Calculated properties

monoclinic Cs2U3(HPO3)4(PO4)2 (C2/m) by r2SCAN+U => nearest neighbours (H–P) 1.40 Å, nearest neighbours (P–O) 1.51 Å, nearest neighbours (U–O) 2.24 Å, nearest neighbours (Cs–O) 3.19 Å
La2Pt9In (Cmmm) by r2SCAN meta-GGA => quadrupole coupling size (In) 306 MHz, highest NQR line (In) 47.7 MHz
monoclinic CrV3O8 (Cm) by r2SCAN+U shifted to the HSE06 gap => refractive index at 589 nm (along b) 2.06, refractive index at 589 nm (perpendicular to the bc plane) 2.56, refractive index at 589 nm (along c) 2.78
tetragonal Pd2InBi (P4/mmm) by r2SCAN meta-GGA => colour CIELAB (L*) 82, colour CIELAB (a*) -3, colour CIELAB (b*) 4, colour CIELAB (C*) 4
monoclinic AuNbS3 (P21/m) by r2SCAN+rVV10 => shear modulus 18.3 GPa, Young's modulus 49.1 GPa, Poisson ratio 0.34, density 6.06 g/cm³, hydrostatic bulk modulus 39.4 GPa, universal anisotropy index 11
orthorhombic CsZr6CI14 (Cmce) by r2SCAN+rVV10 => field gradient Vzz (Cs) -3.14 ×10²¹ V/m², field gradient's asymmetry (Cs) 0.23, quadrupole coupling size (Cs) 0.260 MHz, highest NQR line (Cs) 0.056 MHz, field gradient Vzz (C) -0.71 ×10²¹ V/m², field gradient's asymmetry (C) 0.00
Pd7Cu4In (P-1) by r2SCAN meta-GGA => plasma frequency 4.75 eV, rms Fermi velocity 5.81 ×10⁵ m/s, resistivity times mean free path 13.7 ×10⁻¹⁶ Ω m², lowest plasma frequency 3.99 eV, highest plasma frequency 5.46 eV, resistivity times mean free path along best axis 11.0 ×10⁻¹⁶ Ω m²
tetragonal La2MgIr4Sb3 (P-4m2) by r2SCAN meta-GGA => unscreened plasma energy of free electrons 3.02 eV, least unscreened plasma energy over polarisations 2.66 eV, lowest plasmon 15.82 eV, sunlight absorbed by an opaque piece 50 %, daylight through a 10 nm film 28 %, width of hyperbolic range 0.00 eV